First-principles data

When Na on the Au site in A15 Ta3Au (Pm-3n) (on 1 of 8 sublattice sites) is calculated with BLYP (remark: doubtful: it includes the strain energy of another functional's geometry), the ΔE_sub is 2.95 eV. When Sb substituting for Ru in Ti4RuAlN2 (P-6m2) (1 in 4) is calculated with HSE06 (remark: doubtful), the ΔE_sub is -0.47 eV.